formula  space group  case  method  result  lab value
Sc₄Sb₃Te  Cmmm  -  r2SCAN+rVV10  theoretical density 5.56 g/cm^3; signed distance to the hull of all other phases (positive above) 8 meV per atom; cohesion energy 4.68 eV per atom; total density of states (TDOS) at EF 0.29 per eV per atom  -
Cu₂In₃Sn  Fmm2  -  GGA-PBEsol  theoretical density 8.46 g/cm^3; signed distance to the hull of all other phases (positive above) 15 meV per atom; total density of states (TDOS) at EF 0.31 per eV per atom  -
Zn₂OSe  I4̄2d  -  r²SCAN  theoretical density 5.71 g/cm^3; signed distance to the hull of all other phases (positive above) 102 meV per atom; cohesion energy 3.22 eV per atom  -
Ni₂Be₃Si  R3m  -  r²SCAN  theoretical density 5.27 g/cm^3; signed distance to the hull of all other phases (positive above) 81 meV per atom; cohesion energy 4.54 eV per atom; total density of states (TDOS) at EF 0.28 per eV per atom  -
Ag6Al7O12  C2/m  -  r²SCAN  theoretical density 6.22 g/cm^3; cohesion energy 5.35 eV per atom; total density of states (TDOS) at EF 0.056 per eV per atom  -
Ga  Fm-3m  -  r²SCAN  theoretical density 6.45 g/cm^3; total density of states (TDOS) at EF 0.38 per eV per atom  Ga (orthorhombic, A11, Cmce): density = 5.907 g/cm³
Sr₃FeWMoO₉  P4mm  -  r²SCAN  theoretical density 6.53 g/cm^3; signed distance to the hull of all other phases (positive above) 75 meV per atom; cohesion energy 5.90 eV per atom; total density of states (TDOS) at EF 0.07 per eV per atom  -
PbPdO₂  Pccm  -  r2SCAN+rVV10  theoretical density 9.52 g/cm^3; signed distance to the hull of all other phases (positive above) 29 meV per atom; cohesion energy 4.25 eV per atom  -
LaRuIrB₂  F222  -  r²SCAN  theoretical density 9.90 g/cm^3; signed distance to the hull of all other phases (positive above) -42 meV per atom; cohesion energy 6.71 eV per atom; total density of states (TDOS) at EF 0.24 per eV per atom  -
Sc3SbTe2  Cmcm  -  r2SCAN+rVV10  theoretical density 5.55 g/cm^3; signed distance to the hull of all other phases (positive above) -6 meV per atom; cohesion energy 4.73 eV per atom; total density of states (TDOS) at EF 0.49 per eV per atom  -
ZnHf₂Zr₃Ta₂O₁₆  P2₁  -  r²SCAN  theoretical density 8.39 g/cm^3; signed distance to the hull of all other phases (positive above) 50 meV per atom; cohesion energy 7.21 eV per atom  -
Ba₂GeS₄  Pnma  -  r²SCAN  theoretical density 4.10 g/cm^3; signed distance to the hull of all other phases (positive above) 18 meV per atom; cohesion energy 4.52 eV per atom  density = 4.185 g/cm³ (orthorhombic, calculated from X-ray cell)
Mn₃Fe₄Co₈Ga  P4/mmm  -  r²SCAN  theoretical density 8.38 g/cm^3; signed distance to the hull of all other phases (positive above) 11 meV per atom; cohesion energy 4.53 eV per atom; total density of states (TDOS) at EF 0.33 per eV per atom  -
Li2FeF4  I4/mmm  -  r2SCAN+U  theoretical density 3.34 g/cm^3; signed distance to the hull of all other phases (positive above) 69 meV per atom  -
Dy₃ScAlS₇  P6₃  -  r2SCAN+rVV10  theoretical density 5.22 g/cm^3; signed distance to the hull of all other phases (positive above) 60 meV per atom; total density of states (TDOS) at EF 0.38 per eV per atom  -
Hf2Co2SnBi  P-4m2  -  r²SCAN  theoretical density 11.61 g/cm^3; signed distance to the hull of all other phases (positive above) 36 meV per atom; cohesion energy 4.94 eV per atom; total density of states (TDOS) at EF 1.01 per eV per atom  -
PbSn9O20  P2/m  -  r2SCAN+rVV10  theoretical density 7.25 g/cm^3; signed distance to the hull of all other phases (positive above) 6 meV per atom; cohesion energy 4.90 eV per atom  -
InTaO3  R-3  -  r²SCAN  theoretical density 6.48 g/cm^3; signed distance to the hull of all other phases (positive above) 68 meV per atom; cohesion energy 6.20 eV per atom  -
ScRu₄Ga₄  I4/mmm  -  r²SCAN  theoretical density 8.66 g/cm^3; signed distance to the hull of all other phases (positive above) 194 meV per atom; cohesion energy 4.79 eV per atom; total density of states (TDOS) at EF 0.73 per eV per atom  -
HfW₂₄O₅₀  P1  -  r2SCAN+U  theoretical density 10.79 g/cm^3  -
La₃CuO  Pnma  -  r²SCAN  theoretical density 6.74 g/cm^3; signed distance to the hull of all other phases (positive above) 12 meV per atom; cohesion energy 4.99 eV per atom; total density of states (TDOS) at EF 0.63 per eV per atom  -
Cu₂Zn₃Se₅  R3m  -  r²SCAN  theoretical density 5.51 g/cm^3; signed distance to the hull of all other phases (positive above) 27 meV per atom; cohesion energy 3.05 eV per atom; total density of states (TDOS) at EF 0.38 per eV per atom  -
TlSn2PTe2  P-3m1  -  r2SCAN+rVV10  theoretical density 7.07 g/cm^3; signed distance to the hull of all other phases (positive above) 67 meV per atom; cohesion energy 3.13 eV per atom; total density of states (TDOS) at EF 0.36 per eV per atom  -
Hg₃ZnS₄  P3₁21  -  r2SCAN+rVV10  theoretical density 7.62 g/cm^3; signed distance to the hull of all other phases (positive above) 76 meV per atom; cohesion energy 2.38 eV per atom  -
PaRu₃C  Pm3̄m  -  r2SCAN+rVV10  theoretical density 12.75 g/cm^3; signed distance to the hull of all other phases (positive above) 110 meV per atom; cohesion energy 7.26 eV per atom; total density of states (TDOS) at EF 0.54 per eV per atom  -
VO(AsO₄)  P4/n  -  r2SCAN+U  theoretical density 4.08 g/cm^3; signed distance to the hull of all other phases (positive above) 6 meV per atom  -
Mg₇B₁₀O₂  R3̄m  -  r²SCAN  theoretical density 2.84 g/cm^3; signed distance to the hull of all other phases (positive above) 23 meV per atom; cohesion energy 4.93 eV per atom; total density of states (TDOS) at EF 0.14 per eV per atom  -
LaInBiSb  P2₁/m  -  r2SCAN+rVV10  theoretical density 7.98 g/cm^3; signed distance to the hull of all other phases (positive above) -3 meV per atom; cohesion energy 3.84 eV per atom; total density of states (TDOS) at EF 0.25 per eV per atom  -
MgO  -  -  r2SCAN+rVV10  theoretical density 3.62 g/cm^3; signed distance to the hull of all other phases (positive above) -1578 meV per atom; cohesion energy 5.36 eV per atom  density = 3.584 g/cm³ (rock salt, 298 K, X-ray density), cohesive energy = 1000 kJ/mol (not a direct heat of vaporisation)
ZnSc₈Hf₇N₁₆  R3̄m  -  r²SCAN  theoretical density 8.64 g/cm^3; signed distance to the hull of all other phases (positive above) 32 meV per atom; cohesion energy 6.84 eV per atom; total density of states (TDOS) at EF 0.18 per eV per atom  -
Li₅Ti₄TaNb₄SiO₂₅  P1  spin polarization neglected  r²SCAN  theoretical density 4.25 g/cm^3; cohesion energy 6.32 eV per atom  -
U₂Mo₂C₃  C2/m  -  r²SCAN  theoretical density 11.60 g/cm^3; signed distance to the hull of all other phases (positive above) 34 meV per atom; cohesion energy 6.72 eV per atom; total density of states (TDOS) at EF 0.83 per eV per atom  -